Crystal & Symmetry & Functional & Remark & Cs$_2$SnClI$_5$–Rb$_2$SnClI$_5$ mixing energy (I4mm endmembers as reference) [meV atom⁻¹] \\
\hline
SnRbCsClI$_5$ & Imm2 & DFT (r2SCAN) & doubtful: the cell and its end members may not have kept one structure & 0.685 \\